Computed values

compound & space group & system & theory & remark & result & experiment \\
\hline
B2 HfCo & Pm-3m & (110) surface, 13.2 Å film & PBE & not the ground state; doubtful: it includes the strain energy of another functional's geometry & surface formation energy 1.8 J/m2 & - \\
LaSr$_3$Si$_8$ & No. 155 & arsenic-for-silicon substitution (site 1 of 2), 1 in every 16 substituted & r2SCAN & - & cell parameter a 9.283 Å; unit-cell parameter c 11.29 Å; mean distance between the dopant and its 3 nearest neighbours 2.564 Å; change in cell volume per atom 1.258 % & - \\
β-InSe & No. 194 & two-dimensional (2D) nanosheet, number of layers: 1 & PBE+D3(BJ) & - & CBM effective mass 0.18 m_e & - \\
(11-20)-oriented Li$_4$SrCTe surface & No. 160 & 8.5 Å thick film & HSE06 & doubtful: the cells may differ in a second way, such as a distortion that only some of them made, so their differences needn't come from the stated change & electron affinity 2.5 eV & - \\
(111)-oriented cubic SnRb$_2$Br$_6$ surface & - & 12.7 Å thick film & PET-OMAD-S (machine-learned potential) & - & surface formation energy 0.0 J/m2 & - \\
SnTi$_3$Mg$_2$O$_{10}$ & No. 8 & - & LDA & - & density 4.269 g/cc; ⟨d$_{NN}$⟩ 1.900 Å; cell parameter a 9.797 Å; unit cell dimension b 3.749 Å; unit-cell parameter c 9.975 Å; conventional unit-cell parameter β 90.92 degrees & - \\
ordered Mg$_{0.5}$Zn$_{0.5}$GeO$_3$ & No. 146 & - & MACE-MPA-0 (machine-learned potential) & - & cell volume per atom 10 Å^3/atom & - \\
Mo$_2$TiWS$_8$ & No. 187 & neutral argon at an interstitial site, 36-atom host supercell & r2SCAN+D3(BJ) & doubtful: a label or description may not fit the structure that was computed & largest host-atom relaxation distance 1.232 Å & - \\
MoSSe & - & two-dimensional (2D) nanosheet & PBEsol & doubtful & electron affinity 3.8 eV & - \\
Al$_2$B$_2$N$_3$P & No. 8 & - & PET-MAD-S 1.6 (machine-learned potential) & - & formation energy -0.8 eV per atom & - \\
TaNbS4 & - & sheet & PBEsol & - & electronic density of states near the Fermi level (within about 0.4 eV) 0.635 states/eV per atom; frequency of the highest optical mode at Γ in the computed cell 386.7 1/cm & - \\
Sn$_2$Au$_7$Cs$_4$ & No. 166 & - & LAK & doubtful: it includes the strain energy of another functional's geometry & formation energy -0.5 eV per atom & - \\
VTiBa$_2$S$_6$ & No. 164 & - & PBE & - & electronic density of states near the Fermi level (within about 0.4 eV) 0.413 states/eV per atom; spin polarization around the Fermi energy 22.47 %; largest single-site spin moment (m$_{max}$) 0.224 μB & - \\
KI & Pm-3m & (110) surface, 9.2 Å film & PBE0@PBE & - & electron affinity 1.4 eV & KI (Fm-3m): electron affinity 1.2 eV \\
3C-SiC & F-43m & (110) surface, 10.8 Å film, hydrogen-capped & PBE & - & VBM depth below vacuum 5.1 eV & - \\
ordered Ti$_2$Sn$_{0.5}$Ge$_{0.5}$O$_6$ & No. 21 & - & AM05 & doubtful: the cell and its end members may not have kept one structure & ΔH$_{mix}$ relative to Ti$_2$SnO$_6$ (C222) and Ti$_2$GeO$_6$ (C222) 2.392 meV/atom & - \\
TaNb3P4 & Cm & - & PET-OMat-S (machine-learned potential) & - & bulk modulus B 189 GPa & - \\
SnCs$_2$Cl$_3$I$_3$ & No. 42 & - & LDA & - & calculated E$_g$ 0.7 eV & - \\
(010)-oriented BiInAg surface & No. 44 & 4.2 Å thick film & PBEsol & - & surface formation energy 0.5 J/m2 & - \\
(110)-oriented Cr$_5$W$_2$ surface & No. 12 & 4.0 Å thick film & PBEsol & doubtful & electronic density of states near the Fermi level (within about 0.2 eV) 1.153 states/eV per atom & - \\
Al4PAsSb2 & Cm & (010) surface, 4.1 Å film & r2SCAN & - & calculated direct band gap 2.207 eV & - \\
ordered BiSbSe$_{1.5}$S$_{1.5}$ & No. 8 & two-dimensional (2D) nanosheet, number of layers: 1 & PBE+D3(BJ) & doubtful & electron affinity 5.1 eV & - \\
AlLiC$_2$O$_6$ & No. 148 & nitrogen-for-oxygen substitution, 1 in every 24 substituted & LDA & - & cell parameter a 4.501 Å; unit-cell parameter c 14.28 Å; average distance from the dopant site to its nearest neighbor 1.300 Å; change in cell volume per atom 0.676 % & - \\
CoSnCl6 & R3 & - & rev-vdW-DF2 & - & magnetization M 0.4 Bohr magnetons per atom & - \\